Simulation summary

tetragonal LaRh2Ge2 (I4/mmm) was studied in GGA-PBEsol, where its density of states within about 0.2 eV of the Fermi energy equals 0.528 states/eV per atom.

Within r²SCAN, orthorhombic Nb2CuAl (Pmmm) ((001) in-plane biaxial strain of +2%, no out-of-plane cell relaxation) is found to have a density of states within about 0.2 eV of the Fermi energy of 0.606 states/eV per atom, a mean carrier speed at the Fermi energy of 3.925 10⁵ m/s, a strain energy per atom of 13.49 meV per atom and an average in-plane stress (σxx + σyy)/2 (tensile > 0) of 6.773 GPa.

ScFeRh (Imma) (-1.5% biaxial strain in the (001) plane) was studied in GGA-PBE, where its density of states within about 0.2 eV of the Fermi energy equals 0.836 states/eV per atom, its spin polarisation in the vicinity of the Fermi level equals 4.64 %, its maximum local spin moment equals 2.131 μ_B, its strain energy per atom equals 4.609 meV per atom and its average in-plane stress (σxx + σyy)/2 (tensile > 0) equals -3.134 GPa.

Within GFN1-xTB (tight binding), R8 Ge (R-3) (ε_biax = -1.5% in the (11-20) plane) is found to have a density of states within about 0.2 eV of the Fermi energy of 0.092 states/eV per atom, a strain energy per atom of 3.561 meV per atom and an average in-plane stress (σxx + σyy)/2 (tensile > 0) of -1.716 GPa.

Within WC, tetragonal WRu (P4/mmm) is found to have a density of states within about 0.2 eV of the Fermi energy of 0.972 states/eV per atom and a mean carrier speed at the Fermi energy of 6.091 10⁵ m/s.

Within r²SCAN, monoclinic Sn2Ge3 (Cm) (ε_biax = +0.75% in the (001) plane) is found to have a density of states within about 0.2 eV of the Fermi energy of 0.024 states/eV per atom, a strain energy per atom of 0.918 meV per atom and an average in-plane stress (σxx + σyy)/2 (tensile > 0) of 0.833 GPa.

Within PBE+D2, monoclinic SrZrCo4Ge4 (C2/m) (ε_biax = +2.25% in the (010) plane) is found to have a density of states within about 0.2 eV of the Fermi energy of 0.665 states/eV per atom.

rhombohedral CuInTe2 (R3m) (ε_biax = -0.8% in the (0001) plane) was studied in GGA-PBEsol, where its density of states within about 0.2 eV of the Fermi energy equals 0.137 states/eV per atom, its strain energy per atom equals 1.379 meV per atom, its average in-plane stress (σxx + σyy)/2 (tensile > 0) equals -0.820 GPa and its mean carrier speed at the Fermi energy equals 4.188 10⁵ m/s.

Within PBEsol+D3(BJ), Na3SbAs2Br2 (Fmm2) (remark: doubtful) is found to have a density of states within about 0.2 eV of the Fermi energy of 0.374 states/eV per atom.

Within GGA-PBE, hexagonal PVC2 (P63mc) is found to have a density of states within about 0.2 eV of the Fermi energy of 0.650 states/eV per atom.

MnPtNi6 (P4/mmm) was studied in LAK, where its density of states within about 0.2 eV of the Fermi energy equals 0.878 states/eV per atom, its spin polarisation in the vicinity of the Fermi level equals -66.98 % and its maximum local spin moment equals 3.636 μ_B.

Within GGA-PBEsol, orthorhombic HfTiSi4 (Amm2) is found to have a density of states within about 0.2 eV of the Fermi energy of 0.232 states/eV per atom.